Crystal & Symmetry & System & Functional & Remark & Result \\
\hline
TaMoAu₂ & Pmmm, orthorhombic & - & MS2 & - & density of electronic states g(E) within roughly 0.2 eV on either side of the Fermi level 0.873 states/eV per atom; average band velocity magnitude at E_F 4.379 10⁵ m/s \\
LaGaSiN & P4/nmm, tetragonal & - & r²SCAN+SOC & - & density of electronic states g(E) within roughly 0.2 eV on either side of the Fermi level 0.355 states/eV per atom \\
Mo6B3C & Amm2 & -1.5% biaxial strain in the (001) plane & OFR2 & - & density of electronic states g(E) within roughly 0.2 eV on either side of the Fermi level 0.523 states/eV per atom; E_strained − E_unstrained 6.766 meV atom⁻¹; mean in-plane stress (negative in compression) -6.390 GPa \\
WNi₂ & Immm, orthorhombic & - & PBEsol+SOC & - & density of electronic states g(E) within roughly 0.2 eV on either side of the Fermi level 0.609 states/eV per atom \\
Pt₇Ag & Fm3̄m, cubic & - & N12 & doubtful & density of electronic states g(E) within roughly 0.2 eV on either side of the Fermi level 1.378 states/eV per atom \\
Mn₂OsAl₃ & P4/mmm, tetragonal & - & r²SCAN & - & density of electronic states g(E) within roughly 0.2 eV on either side of the Fermi level 0.408 states/eV per atom; spin polarization P close to the Fermi level -26.07 %; highest spin magnetic moment among all atomic sites 3.226 μ_B \\
TiMo₂Pt₂Al₃ & P4mm, tetragonal & - & HISS+SOC & - & density of electronic states g(E) within roughly 0.2 eV on either side of the Fermi level 0.263 states/eV per atom \\
BaRh2Sn & R-3m & +1.5% uniaxial strain along [0001] & HSE06 & - & density of electronic states g(E) within roughly 0.2 eV on either side of the Fermi level 0.397 states/eV per atom; average band velocity magnitude at E_F 5.920 10⁵ m/s; E_strained − E_unstrained 1.507 meV atom⁻¹; applied uniaxial stress (σ > 0 for tension) 1.151 GPa \\
W2CuCS2 & P3m1 & on the lattice of Nb2CuCS2 & HSE06 & - & density of electronic states g(E) within roughly 0.2 eV on either side of the Fermi level 0.322 states/eV per atom \\
ScCdNi₄ & F4̄3m, cubic & using the ScMnNi₄ cell parameters & AM05 & - & density of electronic states g(E) within roughly 0.2 eV on either side of the Fermi level 0.682 states/eV per atom \\
Ca₂InNi₂ & Immm, orthorhombic & - & r²SCAN & - & density of electronic states g(E) within roughly 0.2 eV on either side of the Fermi level 0.696 states/eV per atom \\
LaYGeSe & R3m & - & OFR2 & - & density of electronic states g(E) within roughly 0.2 eV on either side of the Fermi level 0.238 states/eV per atom; average band velocity magnitude at E_F 3.729 10⁵ m/s \\